Q: What does r2SCAN, from the Fermi surface give for MgZr3Fe8 (R3m)?
A: The mean plasma frequency is 2.55 eV.

Q: What does r2SCAN+rVV10 give for InTaOCl4 (C2)?
A: The enthalpy of formation is -1.79 eV/atom.

Task: estimate the r2SCAN result for nickel platinum tin telluride (Ni₅PtSnTe₂) (I4mm) (remark: the magnetic order is undecided).
Answer: magnetic moment per atom 0.00 μB per atom

Q: What does r2SCAN give for cobalt nickel beryllium boride (Co₂NiBe₂B) (Cmcm) (remark: the magnetic order is undecided)?
A: The highest magnetic moment on any atom is 1.74 μ_B, the magnetization is 0.00 T, the absolute value of the spin polarization at E_F is 0.0 % and the energy of the lowest non-ferromagnetic order relative to the ferromagnetic state is -2 meV per magnetic atom.

Q: What does r2SCAN give for Na2SiO3 (Cmc21) (remark: without LO-TO splitting)?
A: The top zone-centre optical mode is 1022 cm^-1.

Q: What does r2SCAN give for SrHg₂GeF₆ (Fm3̄m)?
A: The density ρ is 6.64 g/cm³, the formation energy with respect to competing phases is 160 meV/atom and the cohesive energy E_c is 3.69 eV/atom.

Q: What does r2SCAN give for lithium palladium germanide (Li₂PdGe) (F4̄3m)?
A: The volume per atom is 13.7 Å3/atom.

Q: What does r2SCAN+rVV10, for the best-conducting or the mean polarisation give for CaZnI (P-3m1)?
A: The lowest plasmon energy for the electric field along the most conductive direction or averaged over directions is 2.70 eV.